Calculated properties

low quartz (SiO₂), Gaᵢ, in the lowest form on its migration path by hybrid DFT (HSE06) (remark: not checked against measurements) -> relaxation volume for q = +1, EF at the VBM 30.0 Å3, relaxation volume in charge state +1 with the Fermi level at the conduction band minimum 46.8 Å3
amorphous indium gallium zinc oxide with an atomic ratio of In:Ga:Zn = 2:1:1, O atom (bonded to 3 In and 1 Ga at 1.92 to 2.47 Å), defect-free, quenched sample 7 by r2SCAN with semicore states (remark: such values missed their lab check; a learned potential made the glass) -> oxygen-17 quadrupolar coupling C_Q -2.53 MHz
free-standing wz-GaN(101̄0) (bulk space group P6_3mc, thickness of 6 cation layers), at +2% biaxial strain, bare by one-shot HSE06 on r2SCAN+rVV10 orbitals and geometries (remark: not checked against measurements) -> surface energy per unit area (mean of both faces, relative to the equally strained crystal) 1.61 J m⁻², energy relative to the bulk wurtzite (P63mc) phase without strain 311.9 meV per cation, energy of the equally strained crystal that it was cut from relative to the bulk wurtzite (P63mc) phase without strain 24.5 meV per cation
pristine TiN(100), C atom (bonded to H, 2 C and Hf; one of 5 alike) of intact adsorbed HfCp(NMe2)3, coverage 0.86 per nm² by r2SCAN on r2SCAN+rVV10 geometries (remark: the hole is probably overscreened in this small cell; a charge-transfer final state, so the main line may lie higher) -> Bader charge on C in the core-hole state, including the charge of the hole -1.29 e, Bader electron gain ΔN of the adsorbate in response to core ionization (overestimates the transferred charge) 0.88
an isolated pair of neutral V and I atoms, lowest electronic state found, positive if the I end is positive by scalar-relativistic r2SCAN -> μ(R = 1.3 Å) 0.06 D, μ(R = 1.4 Å) -1.12 D, μ(R = 1.5 Å) -1.81 D, μ(R = 1.6 Å) -2.04 D, μ(R = 1.8 Å) -2.23 D, μ(R = 2 Å) -2.48 D
gas-phase reaction [La(NH2)3]2 → 2 La(NH2)3 by a collision-limit estimate on ωB97M(2)//PBE0-D3(BJ) (remark: not checked against measurements) -> log₁₀ of the upper-bound high-pressure-limit rate coefficient in s⁻¹ at 200 °C -8.0, log₁₀ of the upper-bound high-pressure-limit rate coefficient in s⁻¹ at 300 °C -3.2, log₁₀ of the upper-bound high-pressure-limit rate coefficient in s⁻¹ at 400 °C 0.1
N4 Si3, struck N lattice atom, β-Si3N4 structure, off the threefold axes, bonded to 3 Si, 182-atom cell at 0 K, kicked along [0.21 -0.78 0.57 1], 27° from pointing at a bonded neighbour, on a line that passes 0.8 Å from the Si atom 1.5 Å ahead, one trajectory after a recoil of 24.8 eV by PBEsol on r2SCAN geometries (remark: not checked against measurements) -> stored energy of the relaxed damage 9.04 eV
surface reaction Ni(CH₂CHCH₂)₂* + H* ⟶ Ni(CH₂CHCH₂)* + CH₃CHCH₂* on the Ni/Si-terminated NiSi(111) slab by RPBE//rev-vdW-DF2 (remark: a much lower path may exist) -> transition-state energy relative to the separately adsorbed reactants 1.68 eV
a-HfO₂ slab with 6.7 surface OH per nm², reaction [C6H5S]* + HfCl4 → Cl* + [C6H5S]HfCl3 at a full inhibitor layer of benzenethiol (bound by PhSH + OH* → C6H5S* + H2O; 4.2 per nm²), 1.19 nm² cell, gas at 10 Pa by transition-state theory on ωB97M-V//r2SCAN+rVV10 (remark: not checked against measurements; in the adsorbed product the ligand only bridges to the surface; one patch of a glass that a learned potential made; other bonds change too; with estimated vibrations) -> log10(net TOF / s⁻¹) at 150 °C, without competing reactions -1.6, log10(net TOF / s⁻¹) at 250 °C, without competing reactions -1.5, log10(net TOF / s⁻¹) at 350 °C, without competing reactions -1.5
polar o-ZrO₂ co-doped on the cation sublattice with Ga (6.25%) and Nb (6.25%), stress-free, one quasi-random Zr28Ga2Nb2O64 cell, uniform polarization reversal with the polar and spacer layers swapping roles by r2SCAN+rVV10 (remark: not checked against measurements) -> ΔE between final and initial polarization states, E_final − E_initial, with dopants kept on their original sites 8.7 meV per formula unit, spontaneous polarization Ps (half the switched charge along c) 48.3 μC/cm²
C₂H₂ adsorbed on the Ru(101̄1) surface by rev-vdW-DF2 (remark: this method missed its lab check) -> adsorption energy ΔE_ads (exothermic negative) -3.41 eV, formation energy relative to CH₄(g) and H₂(g) 1.10 eV
gas-phase dissociation Ru(acac)(cod) → Ru(cod) + acac, acac: acetylacetonato, cod: 1,5-cyclooctadiene by PBE0-D3(BJ)//ωB97X-D3(BJ) (remark: not checked against measurements) -> bond dissociation energy at 0 K 4.15 eV